Computed values

1. V2AlC (P63/mmc), MAX-phase structure, in tension along [10-10], other stresses relaxed: RPBE (remark: not checked against measurements) ε_eng at peak tensile stress 25 %
2. Y2O3 (yttrium(III) oxide) (Ia-3, #206), C-type structure, uniaxial tensile stress along [100]: DFT-r2SCAN (remark: not checked against measurements; in r2SCAN an instability sets in before the peak) ε_eng at peak tensile stress 21.2 %
3. IrSi (iridium monosilicide) (Pnma, #62), MnP-type, b < a < c, uniaxial tension along [100], all other stress components relaxed: DFT-r2SCAN (remark: not checked against measurements) ε_eng at peak tensile stress 5.6 %
4. AlP (aluminium phosphide) (F-43m, #216), under uniaxial tension along [100], all other stress components relaxed: RPBE (remark: not checked against measurements; in r2SCAN an instability sets in before the peak) ε_eng at peak tensile stress 35 %
5. Ga2O3 (R-3c), corundum-type structure, in tension along [0001], other stresses relaxed: RPBE (remark: not checked against measurements; in r2SCAN an instability sets in before the peak) ε_eng at peak tensile stress 16.8 %
6. InP (indium(III) phosphide) (F-43m, #216), ordered substitutional alloy with B occupying 1/8 of the In sites, cell formula In7BP8, SG F-43m, charge 0, tensile axis [111], other σij = 0: DFT-r2SCAN (remark: not checked against measurements; the structure may change to another form before the highest stress; earlier instabilities weren't tested) ε_eng at peak tensile stress 21.4 %, ideal tensile strength change (σ_alloy − σ_host)/σ_host -13.9 %